First-principles data

collision-limit rate theory on PW6B95-D3(BJ)//ωB97X-D3(BJ) run on the gas-phase ligand exchange TaH3Br2 + AlH3 → TaH4Br + AlH2Br (remark: not checked against measurements; no saddle was found, and the real rate may be far lower; the pair may be trapped as a complex) finished: log10 of an upper limit on the rate constant (cm³ molecule⁻¹ s⁻¹) at 100 °C in the high-pressure limit = -15.0, log10 of an upper limit on the rate constant (cm³ molecule⁻¹ s⁻¹) at 200 °C in the high-pressure limit = -13.6, log10 of an upper limit on the rate constant (cm³ molecule⁻¹ s⁻¹) at 300 °C in the high-pressure limit = -12.6, log10 of an upper limit on the rate constant (cm³ molecule⁻¹ s⁻¹) at 400 °C in the high-pressure limit = -11.9
optB88-vdW//rev-vdW-DF2 run on COOH on the Ir(111) surface at a hexafluoroacetylacetonate precoverage of 1.9 nm⁻², 1.61 nm² cell, hfac: hexafluoroacetylacetonate (remark: the same calculation in rev-vdW-DF2 missed its lab check on clean surfaces) finished: formation energy w.r.t. H2O(g) + CH4(g) + H2(g) = 1.09 eV
rev-vdW-DF2 run on unfunctionalized MgO(100), ordered monolayer of the amine C8H19N (R-NH2 → RNH2*, R = octyl), 3.25 molecules/nm², 2 per cell (remark: this kind of calculation missed its lab check; such tilts were far too large) finished: mean chain tilt from the substrate normal = 55 °
r²SCAN+rVV10//rev-vdW-DF2 run on N(CH3)2* + SiCl3* formation from SiCl3N(CH3)2* on the (210) plane of HfSi with a terminating Si layer (unit cell edges b < c < a) (remark: the same calculation in rev-vdW-DF2 missed its lab check; only an estimate, as no saddle converged; further bonds break past the saddle) finished: barrier height from the adsorbed reactant to the transition state = 0.14 eV, transition-state energy relative to the gas-phase reactant = -0.85 eV
PBEsol ΔSCF on r²SCAN+rVV10 geometries run on Ge(100)-p(2×2) (clean, buckled dimers), surface Ge atom (bonded to 3 Ge, and to N of the adsorbate; 0.3 Å below the adsorbate-free surface's top heavy atom) beside reacted Ta(NMe2)5 (split into C8H24N4Ta (on Ge) and C2H6N (on Ge)), adsorption density 0.78 nm⁻² (remark: its lab check passed, but had no case like this; a 3p hole stands in for the 3d one; other products may be lower) finished: Ge 3d5/2 BE (vs. E_vac of the adsorbate-free surface, one-point calibration to experiment) = 33.79 eV, Ge 3d5/2 CLS relative to the substrate component = -0.03 eV
RPBE//rev-vdW-DF2 run on reaction Sc(acac)3* → Sc(CH3C(O)CHC(CH2)O)(acac)2* + H* on Al/Sc-terminated Al3Sc(111) precovered with 2.5 CH3CH(CH2)CH3 per nm², 2.03 nm² cell, acac: acetylacetonate finished: transition-state energy relative to the gas-phase reactant = 3.88 eV
DD-PBE0 on HSE06 geometries run on h-boron nitride (P63/mmc, no. 194), Al_B-B_N, at the measured lattice, charge -1, spin 1/2, about Cs symmetry, nucleus: N with 2 B at 1.41 Å and 1 Al at 1.77 Å, 3.13 Å from the atom with the most spin, mean of 2 alike finished: ¹⁴N isotropic hyperfine coupling constant = 5.22 MHz, ¹⁴N anisotropic hyperfine constant b (A∥ = a + 2b) = 0.97 MHz, quadrupolar coupling constant C_Q for nitrogen-14 = -1.91 MHz, integrated spin magnetization in the atom's Voronoi volume = 0.016 electrons
HSE06 ΔSCF run on SiO2-covered Si(110), Si atom (bonded to 4 Si at 2.34 to 2.37 Å; 3.8 Å from the defect's centre; 6.5 Å into the Si from the other interface) at a Si vacancy (charge 0; 8.6 Å into the Si from the interface) in a stack (remark: atoms' shifts narrowly missed their lab check; one small model of the interface; the frozen core made Si's shifts 12% too large in test molecules) finished: Si 2p binding energy shift with respect to the average in the interior of defect-free silicon = -0.09 eV
rev-vdW-DF2 run on antiparallel bilayer of H-WTe2 on GaS in AbbA CbC stacking, atomic planes listed from the bottom, A/B/C for anions, layers strained to share one in-plane unit cell (remark: not checked against measurements; sensitive to the choice of valence shells) finished: E − E(AbbA BaB) = 14.57 meV per unit cell, d_int (distance between the layers' facing atomic planes) = 3.348 Å
PBEsol ΔSCF on r²SCAN+rVV10 geometries run on OH-terminated α-cristobalite SiO2(101) bearing 4.9 single Si–OH groups per square nanometer, C atom (in C10H26MoN3O; bonded to 3 H and C; one of 6 alike) of the adsorbed product of the step O-Mo(NtBu)2(NMe2)* + H2O → O-Mo(NtBu)(NHtBu)(NMe2)(OH)* (earlier: Mo(NtBu)2(NMe2)2 binds at O-H and loses NMe2 as HNMe2), adsorption density 0.61 nm⁻² (remark: its lab check passed, but had no case like this; the product may have lower forms) finished: C 1s BE (vs. E_vac of the adsorbate-free surface, one-point calibration to experiment) = 290.47 eV
RPBE + harmonic transition-state theory on rescaled r²SCAN geometries and vibrations run on cubic nickel disilicide (Fm-3m, no. 225), N_i migration, P_N2 = 1 bar, hypothetical dilute solution with compound formation suppressed (remark: not checked against measurements) finished: log10 P (permeability in atoms/m/s, T = 100 °C) = -9.1, log10 P (permeability in atoms/m/s, T = 400 °C) = 3.2, log10 P (permeability in atoms/m/s, T = 800 °C) = 8.9
r²SCAN with a full core hole run on amorphous In-Zn oxide (In:Zn = 2:1), O atom (neighbours In at 2.07 Å (which has 5 O), In at 2.13 Å (6 O), In at 2.17 Å (5 O), In at 2.25 Å (5 O)), defect-free, quenched sample 6, 1 eV broadening, energy scale calibrated to ZnO's measured peak (remark: not checked against measurements; a learned potential made the glass) finished: O K-edge XAS peak cross-section (1st of 3 peaks) = 1.02 Mb, σ_peak (O K-edge, 2nd of 3 peaks) = 0.78 Mb, σ_peak (O K-edge XAS, peak 3 of 3) = 0.42 Mb
HSE06 run on a P vacancy with added H near the interface of pseudomorphic In0.5Ga0.5As on InP(001), 2.3 Å into the InP from interface 1 (remark: one site in one model) finished: total spin moment in charge state -2 = 0.00 Bohr magnetons, nearest-neighbor distance of the H atom, to In, charge state -2 = 1.740 Å, partial charge of the hydrogen atom from intrinsic atomic orbitals, charge state -2 = -0.15 e
rev-vdW-DF2 run on unfunctionalized RuO2(110), ordered monolayer of the amine C8H19N (R-NH2 → RNH2*, R = octyl), 5.1 molecules/nm², 2 per cell (remark: this kind of calculation missed its lab check; r2SCAN+rVV10's magnetism here may be an artefact; such tilts were far too large; without spin, though the layer may be magnetic) finished: mean chain tilt from the substrate normal = 19.5 °
r²SCAN molecular dynamics run on AlAs (F-43m), recoiling Al atom, bonded to 4 As, 144-atom cell at 0 K, kicked about 3° off [100], 53° from pointing at a bonded neighbour, on a line that passes 1.8 Å from the As atom 4.3 Å ahead, one trajectory after a recoil of 24.8 eV finished: recoil atom kinetic energy after 3.39 fs = 23.84 eV, recoil atom kinetic energy after 5.13 fs = 22.77 eV, recoil atom kinetic energy after 7.81 fs = 20.94 eV, recoil atom kinetic energy after 10.6 fs = 19.53 eV, recoil atom kinetic energy after 16.37 fs = 19.11 eV, recoil atom kinetic energy after 24.07 fs = 18.35 eV
LDA run on wurtzite GaN alloyed with Zn and Ge at 4.17% and 4.17% of the cation sites, respectively, cell relaxed to zero stress, single Ga44Zn2Ge2N48 SQS, all units switched together via the layered hexagonal phase (remark: not checked against measurements) finished: polarization switching barrier = 475.3 meV per formula unit, ΔE(reversed − initial), same dopant site occupancy = 0.5 meV per formula unit, ½ΔP on switching, c-axis component = 136.7 μC/cm²
transition-state theory on r²SCAN+rVV10 run on InAs(110) surface without adsorbates, reaction H2 → H* + H* (dissociative adsorption), 1.57 nm² surface cell (remark: this method missed its lab check on barriers) finished: log10 of the reaction rate per free site in s⁻¹ from the gas at 1 Torr and 100 °C = -14.4, log10 of the reaction rate per free site in s⁻¹ from the gas at 1 Torr and 200 °C = -10.5, log10 of the reaction rate per free site in s⁻¹ from the gas at 1 Torr and 300 °C = -7.9, log10 of the reaction rate per free site in s⁻¹ from the gas at 1 Torr and 400 °C = -6.1
r²SCAN+rVV10 run on short-circuited bottom SrRuO3(001) (SrO-terminated) / tetragonal P4mm BaTiO3(001) / top Pd(001) capacitor, 17 cation planes with TiO2 terminal layers, cubic perovskite SrRuO3 plus fcc Pd taking the film's in-plane lattice constant, abrupt single-domain, P down, numbering from the interface with negative polarization bound charge (remark: not checked against measurements) finished: Bader charge averaged over the cations in cation plane 1 = 2.18 e, Bader charge averaged over the cations in cation plane 2 = 1.57 e, Bader charge averaged over the cations in cation plane 3 = 2.29 e, Bader charge averaged over the cations in cation plane 4 = 1.56 e, Bader charge averaged over the cations in cation plane 5 = 2.29 e, Bader charge averaged over the cations in cation plane 6 = 1.56 e
HSE06 run on α-aluminium oxide (R-3c, no. 167), Cl_O-Y_Al, charge 0, spin 1/2, about C1 symmetry, nucleus: O with 3 Al at 1.80 to 1.91 Å and 1 Y at 2.16 Å, 2.16 Å from the atom with the most spin (remark: this charge is never the stable one; the sign means little, as η is near 1) finished: ¹⁷O quadrupole coupling constant = -3.05 MHz, η_Q = 0.92
r²SCAN+rVV10 run on zero-bias junction of w-Ga0.67Sc0.33N(0001) with V-terminated VN(111) on both sides, 8 cation layers thick, ordered alloy with zigzag minority-cation chains, rock-salt VN strained to match the film, single domain (remark: this method missed its lab check; an interface reacted; rough, as the potential in the film isn't linear; includes any change in the interface's bonding) finished: electron barrier change ΔΦ_n upon polarization switching (away from the electrode minus toward it) = -0.04 eV, effective screening length of the electrodes = -0.002 Å
PBEsol run on bare (110)-oriented Mo, band of the bend of SiH bonded to three Mo (the higher in wavenumber of 2 such; one mode per cell) at the reacting site after the step SiH3(NiPr2) → SiH3* + NiPr2*, cell area 1.1 nm² (remark: not checked against measurements; the product may have lower forms) finished: integrated IR absorption intensity per cell, polarised along the surface normal = 0.0 km/mol
HSE06 run on V_O near the a-Al2O3/β-Ga2O3(-201) interface, site 6.0 Å inside β-Ga2O3, measured from interface 1, coordinated by 4 Ga (remark: one site in one model) finished: total spin moment in charge state +2 = 0.00 Bohr magnetons, smallest Ga-Ga interatomic distance across the vacant site (charge state +2) = 3.33 Å
HISS run on self-trapped holes (a peroxide at charge +2) in amorphous Ga-Zn oxide (Ga:Zn = 1:2), localized on atoms within a few Å of an O site at the valence band maximum, initial O–Zn 1.94, 1.95, 1.99, 2.04 Å, E_F = E_CBM, referenced to the defect-free film (remark: a learned potential made the glass; not checked against measurements, and a related check on crystals missed; a single hole may be bound too weakly; one site in one model) finished: ΔE_f (charge +1) = 3.19 eV
PBEsol run on Ni3Al (Pm-3m), randomly placed interstitial O atoms, 2.9 per 100 lattice sites, begun with parallel moments (remark: any ferromagnetism of this host is weak, and may not be real) finished: mean absolute value of the on-site magnetic moments m_i = 0.13 Bohr magnetons, max. abs. site magnetic moment = 0.23 Bohr magnetons